First-principles data

formula; symmetry; functional; result
LiGeSiN3; Cc, No. 9; r2SCAN+rVV10; theoretical smallest direct gap 3.33 eV
Sn4RhSm4; C2/m, No. 12; r2SCAN; average volume per atom 26.8 A^3/atom